Formula, Symmetry, System, Method, Work function [eV], measured
Ir4Si3As2Te3, C2, (101) surface, r2SCAN+rVV10, 4.83, -
Ta₃AlN₄(101̄0) slab, P6₃/mmc, -, GGA-PBEsol, 4.19, -
monoclinic Pt₃Si(201̄) slab, -, -, r2SCAN meta-GGA, 5.45, -
CsCl-type ruthenium monosilicide(100) slab, Pm3̄m, -, GGA-PBEsol, 4.62, -
Ga₆CoSr(101) slab, P4/mmm, treated as non-magnetic, r2SCAN meta-GGA, 3.19, -
FeNbSi₂(121) slab, Pbam, -, r2SCAN meta-GGA, 4.49, -
Rh₂FeMn(331) slab, Fm3̄m, -, r2SCAN meta-GGA, 4.25, -
PtNi₂Ti(221) slab, P4/mmm, treated as non-magnetic, r2SCAN meta-GGA, 4.48, -
Ni₂ThY₂(013) slab, Immm, treated as non-magnetic, r2SCAN meta-GGA, 3.21, -
Au₂Ti₃C₂(0001) slab, R3̄m, -, GGA-PBEsol, 3.94, -
Ru₂B(0001) slab, P6₃/mmc, -, r2SCAN meta-GGA, 4.25, -
Ir₂FeW(110) slab, Cmcm, -, r2SCAN meta-GGA, 4.90, -
Mo2GeB2, P4/mbm, (210) surface, r2SCAN meta-GGA, 4.62, -
Cu₃Sb (copper(I) antimonide), P6₃/mmc, (101̄0) slab, r2SCAN+rVV10, 4.73, -
AcO(011̄4) slab, P3̄m1, -, r2SCAN+rVV10, 2.20, -
CoFeTc₂Th₂Si₄(001) slab, Ibam, -, r2SCAN meta-GGA, 2.80, -
Zr₅O₂(112) slab, C2/c, -, r2SCAN meta-GGA, 3.64, -
corundum-type dititanium trioxide(112̄0) slab, -, -, GGA-PBEsol, 3.82, "Ti2O3 (R-3c): work function 3.9 eV (single crystal, (10-12) face, UHV cleaved)"
Zr₂KCO₂(0001) slab, P3̄m1, -, r2SCAN meta-GGA, 2.60, -
Be₃Ni(101) slab, I4/mmm, treated as non-magnetic, r2SCAN meta-GGA, 4.60, -
Os₄TaHfSc₂(123̄8) slab, R3̄m, -, r2SCAN meta-GGA, 3.76, -
Ir₂BaP₂(313̄) slab, C2/c, -, r2SCAN meta-GGA, 3.57, -
Zn₃SbTe₂(100) slab, Cmc2₁, -, r2SCAN+rVV10, 5.10, -
AlRuFeTa(110) slab, F4̄3m, treated as non-magnetic, r2SCAN meta-GGA, 4.61, -